DFT results

r²SCAN predicts that AsCoNb4 (P4/mcc, No. 124) has an unscreened plasma frequency of 1.88 eV, a root mean square (RMS) electron velocity on the Fermi surface of 2.19 ×10⁵ m/s, a product of resistivity and mean free path of 33.5 ×10⁻¹⁶ Ω m², a plasma frequency along the direction where it is lowest of 1.84 eV, a largest intraband plasma frequency of 1.96 eV and a ρ_0λ along the best axis of 31.9 ×10⁻¹⁶ Ω m². r²SCAN gives C15 HfZn2 a closest Zn–Zn contact distance of 2.58 Å and a nearest-neighbour Hf–Zn distance of 3.02 Å. r²SCAN predicts that SrCuIn4 (Cmcm) has a density of states at the Fermi level of 0.29 per eV per atom. r²SCAN predicts that Cu2LaP2 (P-3m1, No. 164) has an unscreened Drude plasma energy of 4.12 eV, a smallest principal value of unscreened ħω_p of 3.98 eV, a lowest plasmon energy of 15.50 eV, a solar-weighted absorptance of an optically thick sample of 55 %, a T_lum (film thickness 10 nm) of 44 % and an energy width ΔE of the hyperbolic window of 0.00 eV.